Computed values

Task: estimate the LDA result for a thin film exposing the (100) face of Ag5Pt2 (about 9 Å thick ({310} on the underlying cubic axes), with Li for the outermost Ag).
Answer: work function 4.81 eV